Crystal & Symmetry & System & Method & Remark & Result \\
\hline
RhSi & Pnma & Ni(Si), chemical potentials bounded by the elemental phases or spontaneous vacancy formation, competing compounds not considered & r²SCAN & not checked against measurements & solution energy (Rh-rich, Ni from bulk Ni) 0.98 eV; solution energy (Si-rich, Ni from bulk Ni) 2.67 eV \\
a-InGaZnO (In:Ga:Zn = 1:4:1) & - & Ga atom (bonded to 4 O at 1.83 to 1.93 Å), defect-free quenched configuration #4 & r²SCAN & such values missed their lab check; a learned potential made the glass & quadrupole coupling C_Q of ⁷¹Ga 17.8 MHz; field-gradient asymmetry η 0.88 \\
pristine GaAs(110) surface with +1.5% strain applied in the surface plane & - & reaction PH3(g) → PH2* + H* (dissociative adsorption; PH2 goes to the Ga atom and H to the As atom) at two bonded surface atoms (bare Ga and bare As), 1.39 nm² simulation cell & ωB97M-V//r2SCAN+rVV10 & not checked against measurements & adsorption energy before reaction (negative if bound) -0.78 eV; reaction energy (from the separated reactants to the product) -0.59 eV \\
amorphous HfO2 on amorphous InGa3Zn2O8 & - & O atom (bonded to 2 Ga at 1.81 to 1.89 Å and 1 Zn at 1.92 Å; 3.8 Å from the defect's centre; 5.7 Å into the amorphous InGa3Zn2O8 from the other interface) at an O vacancy with added 2 H (charge +2; 5.9 Å into the amorphous InGa3Zn2O8 from the interface) in a stack & HSE06 & one small model of the interface; includes a wider rearrangement of the stack; atoms move off their sites; the passivant doesn't stay bonded at the defect & intrinsic-atomic-orbital (IAO) charge of O (ground state) -0.94 e \\
P42/nmc tetragonal ZrO2, Y on 12.5% of cation sites, compensating O vacancies on 3.12% of O sites & - & on a (001) polar-phase template at 0% epitaxial strain, in its own energetically favored orientation, one Zr28Y4O62 quasirandom configuration & r²SCAN & not checked against measurements; the tetragonal cell is distorted, and is tetragonal only on average & shortest edge of the pseudocubic cell 5.112 Å; middle edge of the pseudocubic cell 5.129 Å; longest edge of the pseudocubic cell 5.298 Å \\
Ti5Si3 & P6_3/mcm & dissolved La, chemical potentials bounded by the elemental phases or spontaneous vacancy formation, competing compounds not considered & optB86b-vdW on r2SCAN geometries & the same calculation in r2SCAN missed its lab check; this route is in doubt & equilibrium activation energy of diffusion by Ti vacancies, from its most stable site (Ti-rich) 5.22 eV; equilibrium activation energy of diffusion by Ti vacancies, from its most stable site (Si-rich) 3.98 eV \\
bare Cu2O(111) & - & Cl atom (bonded to Si, and to Cu of the surface) of intact adsorbed SiMe3Cl, coverage 0.81 per nm² & PBEsol ΔSCF on r2SCAN+rVV10 geometries & its lab check passed, but had no case like this; another termination may be more stable; the surface is metastable, as it has a lower form; includes a rearrangement of the slab; at best metastable, as a reacted form is lower & core-level Cl 2p3/2 binding energy (from the vacuum level of the adsorbate-free surface, calibrated to one measured line) 205.51 eV \\
Nb3Al & Pm-3n & free-standing 1.5 nm thick (100) film, 11 atomic layers, both faces Al/Nb-terminated, 300 K, current along the more conductive in-plane <100> axis & PBEsol + non-self-consistent spin-orbit coupling on rescaled r2SCAN geometries & not checked against measurements; functionals differ widely on its moments & ballistic conductance per width 7.50 G₀/nm; ballistic conductance per cross-sectional area 0.392 ×10¹⁵ S/m²; ratio to the bulk's ballistic conductance per area 0.433; ratio to the bulk's conductivity (at the same constant relaxation time) 0.239 \\
HfB2 & P6/mmm & Re migration by the vacancy mechanism, on Hf's site, paired with a vacancy of Hf & PBEsol on r2SCAN geometries & not checked against measurements; activation energies built on it missed their lab check & migration barrier (within the (001) plane) 6.35 eV; upper bound on the migration barrier (in all three dimensions) 9.25 eV; top of the highest hop in which the guest moves (above the lowest guest-vacancy pair) 6.35 eV \\
wet chemical oxidation of the Si-Si bond of Si(SiH3)(OH)2-SiH3 (Si cluster model) with aqueous H2SO5 & - & microsolvated by 3 additional waters, 1 M etchant with its components preassociated, oxidation in a single step & ωB97M-V/C-PCM//B3LYP-D4 & this method missed its lab check & Gibbs energy of the transition state relative to the separated reactants (2 Si-O bonds form, Si-Si breaks, O-O breaks and 2 H transfers, 25 °C) 97.1 kJ/mol \\
OH-terminated α-cristobalite SiO2(101) with 4.9 OH nm⁻² as single silanols & - & reaction O-AlMe(OiPr)* + H2O → O-AlMe(OH)* + iPrOH (co-reactant's ligand exchange; following O-H* + AlMe2(OiPr) → O-AlMe(OiPr)* + CH4; the grafted Al is bonded to one O and one OH of the surface), computational cell spanning 1.63 nm^2 & r2SCAN+rVV10 & - & zero-point correction to the activation barrier (from the adsorbed state) -0.13 eV; zero-point correction to the transition-state energy (relative to the separated reactants) -0.02 eV; zero-point correction to the reaction energy (from the separated reactants to the separated products) 0.07 eV \\
Cl substituted for Si at the coincidence interface of tetragonal MoSi2(110) and the O-terminated α-quartz SiO2(0001) surface & - & A = 1.59 nm² per solute, coincidence lattice of 9:7 surface meshes, azimuthal rotation 19°, SiO2 strained by 4.4% and 4% & GGA-PBEsol & the same calculation in r2SCAN missed its lab check; an idealized interface, with no sites tried inside the SiO2; the partner has distorted; the fracture surfaces are metastable; the conductor would break within itself first; the bare oxygen-rich face may have a lower form & Rice-Wang change in the work of separation per solute atom (negative if embrittling) (solute on the MoSi2 fracture surface) -2.25 eV \\